Calculated properties

Calculations on PbLi<sub>2</sub>GeCl<sub>6</sub> (space group R3, No. 146) with DFT-PBEsol yield a static relative permittivity of 18.0. With DFT (r2SCAN), we obtain for Hg<sub>3</sub>Mg<sub>2</sub>CaO<sub>6</sub> (space group C2/m, No. 12) a static relative permittivity of 8.0. Calculations on Zn<sub>2</sub>Be<sub>2</sub>TeS<sub>3</sub> (space group Cm, No. 8) with DFT-PBEsol (remark: doubtful) yield a static relative permittivity of 9.5. Calculations on RaPo (space group Fm-3m, No. 225) with DFT-PBEsol yield a static relative permittivity of 13.5. With DFT-PBEsol, we obtain for PdCaO<sub>3</sub> (space group P6<sub>3</sub>22, No. 182) a static relative permittivity of 10.7. With GAM, we obtain for Fr<sub>2</sub>Se (space group Fm-3m, No. 225) (remark: doubtful) a static relative permittivity of 7.6. With DFT-PBEsol, we obtain for Zn<sub>3</sub>Si<sub>2</sub>GeP<sub>6</sub> (space group C2, No. 5) (remark: doubtful) a static relative permittivity of 13.3. With DFT-PBEsol, we obtain for GaCuBeSe<sub>3</sub> (space group Cm, No. 8) (remark: doubtful) a static relative permittivity of 11.6. Calculations on Zn<sub>2</sub>HgS<sub>3</sub> (space group Pmm2, No. 25) with DFT-PBEsol (remark: doubtful) yield a static relative permittivity of 12.5. Calculations on InPO<sub>4</sub> (space group I-4, No. 82) with DFT-PBEsol yield a static relative permittivity of 5.2. Calculations on In2Se5 (space group I4/m) with DFT-PBEsol yield a static relative permittivity of 22.1. With DFT-PBEsol, we obtain for SnCs<sub>2</sub>Cl<sub>2</sub>I<sub>2</sub> (space group I4/mmm, No. 139) (remark: doubtful) a static relative permittivity of 23.3. Calculations on Al<sub>4</sub>NPAs<sub>2</sub> (space group I-42m, No. 121) with DFT-PBEsol (remark: doubtful) yield a static relative permittivity of 12.7. With DFT-PBEsol, we obtain for InKCl<sub>3</sub> (space group R3, No. 146) a static relative permittivity of 10.0. Calculations on In<sub>3</sub>AlSc<sub>2</sub>N<sub>6</sub> (space group P31m, No. 157) with DFT-PBEsol yield a static relative permittivity of 12.3. Calculations on SnTiSrBaO<sub>6</sub> (space group F-43m, No. 216) with DFT-PBEsol yield a static relative permittivity of 41.6. With DFT-PBEsol, we obtain for Rb<sub>2</sub>SiH<sub>5</sub>F (space group I4mm, No. 107) a static relative permittivity of 5.8. Calculations on Na5HCl4 (space group R-3m) with DFT-PBEsol yield a static relative permittivity of 7.8. With DFT-PBEsol, we obtain for Ga<sub>2</sub>TeS<sub>5</sub> (space group P1, No. 1) a static relative permittivity of 13.4. With DFT-PBEsol, we obtain for Zn<sub>3</sub>CdS<sub>2</sub>Se<sub>2</sub> (space group Amm2, No. 38) (remark: doubtful) a static relative permittivity of 10.1. With DFT-PBEsol, we obtain for PbSbO<sub>2</sub>I (space group Cmcm, No. 63) a static relative permittivity of 27.5. With DFT-PBEsol, we obtain for Nb<sub>3</sub>TaN<sub>4</sub>O<sub>4</sub> (space group C2, No. 5) a static relative permittivity of 52.1. With r2SCAN+D3(BJ), we obtain for B<sub>7</sub>N<sub>4</sub>P<sub>3</sub> (space group Imm2, No. 44) (remark: doubtful) a static relative permittivity of 9.4. With DFT-PBEsol, we obtain for NaCsPo (space group P4/nmm, No. 129) a static relative permittivity of 9.2. With DFT-PBEsol, we obtain for W<sub>3</sub>MoCu<sub>4</sub>O<sub>14</sub> (space group P1, No. 1) (remark: doubtful) a static relative permittivity of 17.7.